Simulation summary

| Compound | System | Theory | Remark | Result |
|---|---|---|---|---|
| a 2-atom Mg cluster on bare GaN(10-10) | lowest flat-lying form | r2SCAN+rVV10 | - | shortest Mg-Mg distance within the cluster 3.32 Å; shortest distance to a surface N atom 2.09 Å; net Bader charge on the cluster 3.13 e; net Hirshfeld spin moment on the cluster 0.0 μB; adhesion energy against the free cluster frozen in this shape (positive if bound) 3.59 eV |
| TiC(100)-supported Mg_4 cluster (bare support) | most stable three-dimensional or standing geometry | r2SCAN+rVV10 | - | shortest Mg-Mg distance within the cluster 2.90 Å; shortest distance to a surface C atom 2.16 Å; net Hirshfeld spin moment on the cluster 0.0 μB; adhesion energy against the free cluster frozen in this shape (positive if bound) 3.98 eV |
| cluster of 4 magnesium atoms on an octahedrally coordinated (1T) HfS2 monolayer | most stable three-dimensional or standing geometry | r2SCAN+rVV10 | - | shortest Mg-Mg distance within the cluster 2.87 Å; shortest distance to a surface S atom 2.48 Å; net Hirshfeld spin moment on the cluster 0.7 μB; adhesion energy against the free cluster frozen in this shape (positive if bound) 4.56 eV |
| Mg 4-atom cluster supported on TiN(111) with a complete NH layer occupying the next layer of N sites | most stable three-dimensional or standing geometry | r2SCAN+rVV10 | an idealized termination | shortest Mg-Mg distance within the cluster 2.93 Å; shortest distance to a surface N atom 2.06 Å; net Bader charge on the cluster 3.25 e; net Hirshfeld spin moment on the cluster 0.6 μB; adhesion energy against the free cluster frozen in this shape (positive if bound) 5.10 eV |